Y2MnFeO6 in P21/c (temperature: 300) was studied in Boltzmann equation in r²SCAN+U (remark: without scattering by spins), where its mean lattice thermal conductivity at 300 K by the Boltzmann equation in r2SCAN+U equals 5.82 W/(m K), its lattice thermal conductivity in r2SCAN+U at 300 K in the worst direction equals 5.49 W/(m K) and its ratio of the lattice thermal conductivity in r2SCAN+U at 300 K in the best direction to that in the worst equals 1.1.
manganese zirconium oxide (MnZrO3) in R-3, no. 148 (temperature: 300) was studied in Boltzmann equation in r²SCAN+U (remark: without scattering by spins), where its mean lattice thermal conductivity at 300 K by the Boltzmann equation in r2SCAN+U equals 6.44 W/(m K), its lattice thermal conductivity in r2SCAN+U at 300 K in the worst direction equals 5.76 W/(m K) and its ratio of the lattice thermal conductivity in r2SCAN+U at 300 K in the best direction to that in the worst equals 1.18.
MgFeVMo3O14 in P1, no. 1 (temperature: 300, grain: 50) was studied in Boltzmann equation in r²SCAN+U (remark: without scattering by spins), where its mean lattice thermal conductivity at 300 K by the Boltzmann equation in r2SCAN+U equals 1.04 W/(m K), its lattice thermal conductivity in its worst direction at 300 K by the Boltzmann equation in r2SCAN+U equals 0.81 W/(m K), its ratio of the best direction's lattice thermal conductivity to the worst's at 300 K by the Boltzmann equation in r2SCAN+U equals 1.68 and its mean lattice thermal conductivity in r2SCAN+U at 300 K in grains of 50 nm equals 1.0 W/(m K).
gallium vanadium oxide (Ga2VO4) in P4122, no. 91 (temperature: 300) was studied in Boltzmann equation in r²SCAN+U (remark: without scattering by spins), where its mean lattice thermal conductivity at 300 K by the Boltzmann equation in r2SCAN+U equals 26.69 W/(m K), its lattice thermal conductivity in r2SCAN+U at 300 K in the worst direction equals 26.5 W/(m K) and its ratio of the best direction's lattice thermal conductivity to the worst's at 300 K by the Boltzmann equation in r2SCAN+U equals 1.03.
Within Boltzmann equation in r²SCAN+U, Cu2VO3(AsO4) in Cc, no. 9 (temperature: 300) (remark: without scattering by spins) is found to have a mean lattice thermal conductivity at 300 K by the Boltzmann equation in r2SCAN+U of 1.20 W/(m K), a lattice thermal conductivity in r2SCAN+U at 300 K in the worst direction of 0.74 W/(m K) and a ratio of the best direction's lattice thermal conductivity to the worst's at 300 K by the Boltzmann equation in r2SCAN+U of 1.98.
Within Boltzmann equation in r²SCAN+U, copper nickel vanadium oxide (CuNiV4O12) in P-1, no. 2 (temperature: 300) (remark: without scattering by spins) is found to have a mean lattice thermal conductivity at 300 K by the Boltzmann equation in r2SCAN+U of 4.03 W/(m K), a lattice thermal conductivity in r2SCAN+U at 300 K in the worst direction of 2.18 W/(m K) and a ratio of the lattice thermal conductivity in r2SCAN+U at 300 K in the best direction to that in the worst of 2.53.
NiAsO3 in P-31m (temperature: 300, grain: 50) was studied in Boltzmann equation in r²SCAN+U (remark: without scattering by spins), where its mean lattice thermal conductivity at 300 K by the Boltzmann equation in r2SCAN+U equals 19.05 W/(m K), its lattice thermal conductivity in its worst direction at 300 K by the Boltzmann equation in r2SCAN+U equals 14.74 W/(m K), its ratio of the best direction's lattice thermal conductivity to the worst's at 300 K by the Boltzmann equation in r2SCAN+U equals 1.44 and its mean lattice thermal conductivity in r2SCAN+U at 300 K in grains of 50 nm equals 7.6 W/(m K).
SnVO4 in I41md (temperature: 300) was studied in Boltzmann equation in r²SCAN+U (remark: without scattering by spins), where its mean lattice thermal conductivity at 300 K by the Boltzmann equation in r2SCAN+U equals 4.51 W/(m K), its lattice thermal conductivity in r2SCAN+U at 300 K in the worst direction equals 4.30 W/(m K) and its ratio of the best direction's lattice thermal conductivity to the worst's at 300 K by the Boltzmann equation in r2SCAN+U equals 1.15.
Within Boltzmann equation in r²SCAN+U, Mg11Mn2O13 in Immm (remark: without scattering by spins) is found to have a mean lattice thermal conductivity at 300 K by the Boltzmann equation in r2SCAN+U of 18.66 W/(m K).
titanium vanadium oxide (Ti2VO4) in C2/m, no. 12 (temperature: 300) was studied in Boltzmann equation in r²SCAN+U (remark: without scattering by spins), where its mean lattice thermal conductivity at 300 K by the Boltzmann equation in r2SCAN+U equals 18.98 W/(m K), its lattice thermal conductivity in r2SCAN+U at 300 K in the worst direction equals 13.91 W/(m K) and its ratio of the lattice thermal conductivity in r2SCAN+U at 300 K in the best direction to that in the worst equals 1.59.
yavapaiite-type BaGe(PO4)2 (temperature: 300) was studied in Boltzmann equation in r²SCAN+U, where its mean lattice thermal conductivity at 300 K by the Boltzmann equation in r2SCAN+U equals 3.52 W/(m K), its lattice thermal conductivity in r2SCAN+U at 300 K in the worst direction equals 2.30 W/(m K), its ratio of the lattice thermal conductivity in r2SCAN+U at 300 K in the best direction to that in the worst equals 2.27, its mean width of the phonons, as a share of their frequency, in r2SCAN+U at 300 K equals 2.2 % and its share of the lattice thermal conductivity that is tunnelling between modes at 300 K by the Boltzmann equation in r2SCAN+U equals 6.93 %.
popovite (Cu5O2(AsO4)2) (temperature: 300) was studied in Boltzmann equation in r²SCAN+U (remark: without scattering by spins), where its mean lattice thermal conductivity at 300 K by the Boltzmann equation in r2SCAN+U equals 1.93 W/(m K), its lattice thermal conductivity in its worst direction at 300 K by the Boltzmann equation in r2SCAN+U equals 1.27 W/(m K) and its ratio of the best direction's lattice thermal conductivity to the worst's at 300 K by the Boltzmann equation in r2SCAN+U equals 2.28.